r2SCAN+rVV10, harmonic run on SnP3 [R-3m], element: Sn finished: RMS displacement of Sn along one axis at 298 K (r2SCAN) = 0.092 angstrom